First-principles data

Q: What does rev-vdW-DF2 give for the transition state for H diffusion into Ru(10-11) (H coverage 1.5 atoms/nm², between the most stable surface site and the most stable subsurface site up to 2.15 Å deep)?
A: The height of H above the clean surface's top atoms is -1.34 Å, the distance from H to the nearest Ru is 1.65 Å and the Bader charge of H is -0.18 e.

Q: What does r2SCAN meta-GGA give for cubic LiF (lithium fluoride) (Fm-3m, No. 225) (tensile loading in the [111] direction, uniaxial stress state) (remark: past the first instability in r2SCAN)?
A: The transverse strain (along [1-10], at 47.5% tensile strain) is 3.9 %, the transverse strain (along [1-10], at 50% tensile strain) is 4.7 %, the transverse strain (along [1-10], at 52.5% tensile strain) is 5.3 %, the transverse strain (along [1-10], at 55% tensile strain) is 6.0 % and the transverse strain (along [1-10], at 57.5% tensile strain) is 6.9 %.

Task: estimate the HSE06-D3(BJ)//r²SCAN+rVV10 result for the etch step (*N)2(*NH)Ge(NH2) + HCl(g) → (*N)2(*NH)GeCl + NH3(g) (HCl replacing NH2; Ge in place of the reacting Si atom) on β-Si3N4(0001) surface with 6.0 NH2 groups and 6.0 NH groups per nm² (supercell cross-section 1.50 nm²) (remark: r2SCAN+rVV10 missed its lab check on barriers; a higher saddle may lie on the way; a proton is already shared or passed in the adsorbed state; the saddle covers only a later part of the step).
Answer: activation barrier (from the adsorbed state) 1.39 eV and overall barrier (largest rise from any state to a later one, desorption included) 1.39 eV

Task: estimate the RPBE result for V_O defect in the interface region of GeO2 on Ge(001) (5.1 Å into the amorphous GeO2 from interface 2, total charge 0, reaction: Ge-Ge + a free H atom → Ge• + H-Ge, or a bridge of H) (remark: one path at one site in one model; a doubtful saddle; may include a change elsewhere in the stack; no saddle lies above both ends; not checked against measurements).
Answer: energy of the transition state relative to the neutral site alone and a free H atom 0.15 eV

Task: estimate the r2SCAN meta-GGA result for an N vacancy with added F near the interface of Si3N4 on the polar faces of GaN (5.1 Å into the amorphous Si3N4 from interface 1, the Ga face, (0001), of GaN against Si3N4) (remark: one site in one model; includes a wider rearrangement of the stack; the carrier is trapped on other atoms nearby; not checked against measurements).
Answer: binding energy (positive if bound) relative to a free F atom (charge +2 before and after) 5.16 eV

Q: What does HISS give for a vacant O site near the amorphous Al2O3/monolayer WSe2 interface (3.2 Å into the amorphous Al2O3 from interface 1, total charge +1, reaction: H in the O vacancy → the vacancy + H on a nearby anion) (remark: one path at one site in one model; an end point may not be fully relaxed; may include a change elsewhere in the stack; a higher saddle may be missing; not checked against measurements)?
A: The forward barrier is 3.09 eV.

Task: estimate the rev-vdW-DF2//r²SCAN+rVV10 result for the reaction In-O-H* + ZrCl4 → In-O-ZrCl3* + HCl (next cycle's ligand exchange; following O-H* + InMe3 → O-InMe2* + CH4 and then O-InMe2* + H2O → O-InMe(OH)* + CH4 and then O-InMe(OH)* + H2O → O-In(OH)2* + CH4; the grafted In is bonded to one O and one OH of the surface) on hydroxylated α-cristobalite SiO2(101) (single silanols, 4.9 OH/nm²) (slab area 1.63 nm² per cell) (remark: r2SCAN+rVV10 missed its lab check on barriers; a lower path may exist; the starting surface has a lower form).
Answer: activation barrier (from the adsorbed state) 1.11 eV, transition-state energy (relative to the separated reactants) -0.68 eV, reverse barrier (from the adsorbed products) 0.01 eV and overall barrier (largest rise from any state to a later one, desorption included) 1.38 eV

Task: estimate the r²SCAN on HSE06 geometries result for Si on Hf's site next to a vacancy of O in HfO2 (Pca21) (charge -1, spin 1/2, on the O site with 3 Hf at a mean 2.10 Å, about C1 symmetry, nucleus: O with 3 Hf at 2.02 to 2.09 Å, 3.05 Å from the atom with the most spin) (remark: the electron may be partly the host's own; in a test radical the isotropic part was over 25% off the all-electron value).
Answer: isotropic ¹⁷O hyperfine coupling a -14.2 MHz and axial ¹⁷O hyperfine coupling b (A∥ = a + 2b) -1.60 MHz

Task: estimate the DFT-LDA result for an anatase TiO2 supercell of 16 formula units with 1 P substituting for Ti and 1 N for O (most stable arrangement identified, P1 cell fully relaxed at 0 GPa, ideal anatase axis convention with a ≤ b) (remark: not checked against measurements; includes local shifts around the defects).
Answer: mean polar displacement of Ti along a 0.031 Å, mean polar displacement of Ti along b 0.005 Å and mean polar displacement of Ti along c 0.020 Å

Q: What does TASK on r²SCAN+rVV10 geometries give for a short-circuited W(110)/Hf0.5Zr0.5O2(001)/W(110) capacitor with a polar Pca2_1 film (8 cation planes thick, ordered alloy, bcc W strained to fit the film, single domain, polarization counted from cubic fluorite, with Si in place of all the outermost cations at its top interface) (remark: not checked against measurements; an interface reacted)?
A: The difference between the polarities in the two interfaces' mean electron barrier (polarized up minus down) is -0.60 eV.

Task: estimate the r²SCAN+rVV10 result for ZrO2:Sr (6.25 cat%) in the monoclinic P21/c phase with compensating V_O on 3.12% of sites (on a (001) polar-phase template at -2% epitaxial strain, in its own energetically favored orientation, one Zr30Sr2O62 quasirandom configuration) (remark: not checked against measurements).
Answer: energy relative to the polar Pca21 film 14.4 meV per formula unit

Q: What does r²SCAN + a Boltzmann size-effect model give for ScPtGa (Pnma) ((111) top surface, current in that plane and perpendicular to [1-10], single crystal with fully diffuse surfaces) (remark: not checked against measurements; its bulk resistivity comes from a calculation that missed its lab check)?
A: The square-wire resistivity at 295 K (5 nm wide) is 83.7 μΩ cm, the square-wire resistivity at 295 K (10 nm wide) is 60.2 μΩ cm and the square-wire resistivity at 295 K (20 nm wide) is 48.8 μΩ cm.

Task: estimate the PBEsol ΔSCF on HSE06 geometries result for an O atom (bonded to 2 Si at 1.62 to 1.66 Å with an angle of 118°; 5.2 Å from the defect's centre; 1.2 Å into the amorphous SiO2 from the interface) at an O vacancy (charge -1; spin moment 1 μB; 2.5 Å into the monoclinic HfO2 from the interface) in a stack of amorphous SiO2 with a monoclinic HfO2(001) overlayer (remark: atoms' shifts narrowly missed their lab check; one small model of the interface; includes this model's interface dipole).
Answer: initial-state part of the O 1s shift (relative to the mean line inside the monoclinic HfO2 without the defect) -0.22 eV and final-state (screening) part of the O 1s shift (relative to the mean line inside the monoclinic HfO2 without the defect) 1.21 eV

Q: What does HSE06 hybrid DFT give for a vacant Si site near the interface between a SiO2 overlayer and Si0.75Ge0.25(110) constrained to the in-plane lattice of Si (8.7 Å into the Si0.75Ge0.25 from interface 1, site bonded to 4 Si) (remark: one site in one model; a nearby site is lower; a lower state of another sort isn't counted; not converged with the cell's size; this method missed its lab check)?
A: The effective correlation energy U (charge +1) is 0.09 eV and the effective correlation energy U (charge 0) is 0.77 eV.

Q: What does r2SCAN meta-GGA give for thulium-doped HfO2 in the polar Pca2_1 phase, Tm on 12.5% of cation sites with compensating V_O on 3.12% of O sites (unstressed, a single quasi-random Hf28Tm4O62 supercell, uniform P reversal in which polar and spacer layers trade places) (remark: the same calculation in r2SCAN+rVV10 missed its lab check; real films switch at far lower fields)?
A: The intrinsic coercive field from the path's steepest slope (forward) is 10.1 MV/cm and the intrinsic coercive field from the path's steepest slope (backward) is 4.6 MV/cm.

Task: estimate the RPBE//r²SCAN+rVV10 result for the reaction In* + THF(g) → In(THF)* at a top In atom (originally bonded to 3 O and 3 F) on fluorinated bixbyite In2O3(111), with 3.4 F per nm² (1.78 nm² cell) (remark: not checked against measurements; a state may be metastable).
Answer: reaction energy of the ligand's uptake 0.46 eV

Q: What does r²SCAN+rVV10 give for ruthenocene adsorbed on bare IrO2 (110) (molecular adsorption, coverage 0.83 nm⁻²) (remark: partly dissociated, with a bond stretched by over 18%; distant slab atoms move, so it may depend on the cell's size; the thin slab distorts)?
A: The deformation energy of the surface is 1.46 eV, the deformation energy of the adsorbate is 8.46 eV, the interaction energy of the deformed adsorbate and surface is -13.22 eV and the nonlocal dispersion term of the adsorption energy is -1.13 eV.

Q: What does r²SCAN+rVV10 give for Co_5 on NH-terminated TiN(111), NH filling every site of the next N layer (no reaction with the surface) (remark: this method missed its lab check; rests on an intact structure that is metastable against reacting with the surface; an idealized termination; the flat form isn't level)?
A: The energy of the heaped or upright form less the flat-lying form is -0.99 eV.

Q: What does harmonic transition-state theory on r²SCAN+rVV10//rev-vdW-DF2 give for the reaction MoO2(acac)2* → MoO2(CH3C(O)CC(CH3)O)(acac)* + H* on Mo(110) precovered with 4.6 H per nm² (1.75 nm² cell, acac: acetylacetonate) (remark: the same calculation in rev-vdW-DF2 missed its lab check on clean surfaces' barriers; an adsorbed state may be short-lived; may be too fast, as any rise to the separated fragments isn't counted)?
A: The log10 of the forward rate constant in s⁻¹ (200 °C) is 6.4, the log10 of the forward rate constant in s⁻¹ (300 °C) is 7.6 and the log10 of the forward rate constant in s⁻¹ (400 °C) is 8.4.

Q: What does ωB97M-V//ωB97X-D3(BJ) give for the gas-phase formation of MoClI4 and HCl from MoCl2I3 and HI by protonolysis (remark: this method missed its lab check on transition metals' reaction enthalpies)?
A: The reaction enthalpy at 298 K is -4.7 kJ/mol, the Gibbs energy of reaction at 100 °C and 1 bar is 1.6 kJ/mol, the Gibbs energy of reaction at 200 °C and 1 bar is 3.7 kJ/mol, the Gibbs energy of reaction at 300 °C and 1 bar is 5.8 kJ/mol and the Gibbs energy of reaction at 400 °C and 1 bar is 7.9 kJ/mol.

Task: estimate the HSE06 hybrid DFT result for oxygen interstitial near the heterointerface of an amorphous SiO2 film on amorphous InGaZnO4 (1.8 Å from interface 1 in a-SiO2, bonded to 2 Si for q = +2 and to 2 Si for q = -2) (remark: one site in one model; this method missed its lab check; includes rebonding).
Answer: mass-weighted displacement ΔQ between the charge states (0/-2) 14.8 amu^½ Å

Q: What does r2SCAN meta-GGA give for an O vacancy in amorphous In-Hf oxide (In:Hf = 5:1) (mean over sites, Fermi level at the conduction band minimum, against ½O2) (remark: a learned potential made the glass; not checked against measurements)?
A: The formation energy (charge +2) is 2.56 eV.

Q: What does HSE06 ΔSCF on r²SCAN+rVV10 geometries give for a surface O atom (bonded to Ga and In, and to Al of the adsorbate; 1.2 Å below the adsorbate-free surface's top heavy atom) beside the adsorbed product of the step O-H* + O-AlEt2* → (O)2AlEt* + C2H6 (earlier: AlEt3 monomer binds at O-H and loses Et as C2H6) on InGaZnO4 (amorphous, 6.9 surface OH per nm²) (surface coverage 0.86 nm⁻²) (remark: its lab check passed, but had no case like this; one small patch, and a learned potential made the glass; the surface is metastable, as it has a lower form; the product may have lower forms)?
A: The core-level O 1s binding energy (from the vacuum level of the adsorbate-free surface, calibrated to one measured line) is 535.27 eV and the core-level O 1s binding-energy shift (relative to the substrate's own line) is 0.74 eV.

Task: estimate the r2SCAN meta-GGA result for an O atom (bonded to 3 Ga; 3.67 Å from the defect) at interstitial H (charge +1; as a hydroxyl; nearest metals Ga at 2.4 Å, In at 2.6 Å, Ga at 2.7 Å, Ga at 2.9 Å and Ga at 3.0 Å) in amorphous In-Ga oxide (In:Ga = 1:5) (remark: not checked against measurements; a learned potential made the glass; without the cell's charged background, about 0.2 eV higher per unit of positive charge; with the core hole its sign may differ).
Answer: initial-state O 1s binding-energy shift (relative to its element's mean in the defect-free film) 0.27 eV and initial-state O 1s binding-energy shift (relative to the same atom without the defect) -0.07 eV